Simulation summary

[MACE-MPA-0 (machine-learned potential)] ordered Sn0.5Si0.5O2 (space group Cmmm), -1.2% biaxial strain in the (010) plane: strain energy = 6.664 meV/atom, average in-plane stress (tensile positive) = -8.845 GPa
[GGA-PBEsol] ordered Cd0.5Zn0.5SnO3 (space group R3), -0.5% uniaxial strain along [11-20]: strain energy = 0.224 meV/atom, longitudinal stress in uniaxial tension (+) or compression (−) = -0.945 GPa
[DFT-LDA] ScTaCl8 (space group P2), +2% biaxial strain in the (001) plane, other dimensions held (remark: doubtful: it includes the strain energy of another functional's geometry): strain energy = 9.922 meV/atom
[GGA-PBEsol] Cs2LiScCl6 (space group R-3m), +3.6% biaxial strain in the (10-10) plane, other dimensions held: strain energy = 9.173 meV/atom, average in-plane stress (tensile positive) = 1.369 GPa
[Stillinger-Weber (force field)] ordered Cd0.5Hg0.5Se0.5Te0.5 (space group P3m1), +4.5% shear strain between [0001] and [11-20]: strain energy = 3.461 meV/atom, tangential stress = 0.792 GPa
[PET-OMat-S (machine-learned potential)] cubic perovskite BaTiO3, +1.2% shear strain between [001] and [110]: strain energy = 0.718 meV/atom, tangential stress = 1.438 GPa
[DFT-LDA] orthorhombic InS, +3% shear strain between [100] and [001]: strain energy = 0.814 meV/atom, tangential stress = 0.401 GPa
[SevenNet-0 (machine-learned potential)] Mg2ZnO3 (space group I4/mmm), +0.75% biaxial strain in the (001) plane: strain energy = 0.861 meV/atom, average in-plane stress (tensile positive) = 1.849 GPa
[GFN1-xTB (tight binding)] ordered CoGe0.25Si0.75 (space group R3), +3% biaxial strain in the (0001) plane, other dimensions held: strain energy = 24.66 meV/atom, average in-plane stress (tensile positive) = 10.33 GPa
[PET-OMat-S (machine-learned potential)] IrPt2NiSi4 (space group Pm), +3% biaxial strain in the (100) plane, other dimensions held: strain energy = 29.86 meV/atom, average in-plane stress (tensile positive) = 10.16 GPa
[GFN1-xTB (tight binding)] SiGe (space group P3m1), +3% biaxial strain in the (11-20) plane: strain energy = 18.44 meV/atom, average in-plane stress (tensile positive) = 4.037 GPa
[PET-OMat-S+D3(BJ) (machine-learned potential)] NbAs2 (space group C2/m), +1% uniaxial strain along [100]: strain energy = 1.325 meV/atom, longitudinal stress in uniaxial tension (+) or compression (−) = 2.381 GPa
[GFN1-xTB (tight binding)] Ga2AlP2As (space group P3m1), -2% uniaxial strain along [1-100]: strain energy = 2.480 meV/atom, longitudinal stress in uniaxial tension (+) or compression (−) = -1.841 GPa
[EAM (force field)] CoNiAl3 (space group R3m), -3% biaxial strain in the (0001) plane, other dimensions held: strain energy = 30.73 meV/atom, average in-plane stress (tensile positive) = -13.13 GPa
[r²SCAN] Hf2ZrSnO8 (space group P1), +2.4% uniaxial strain along [001]: strain energy = 4.330 meV/atom, longitudinal stress in uniaxial tension (+) or compression (−) = 4.761 GPa
[PET-MAD-S 1.6 (machine-learned potential)] Cu2NF (space group P-4m2), -2.4% biaxial strain in the (001) plane: strain energy = 5.987 meV/atom, average in-plane stress (tensile positive) = -3.559 GPa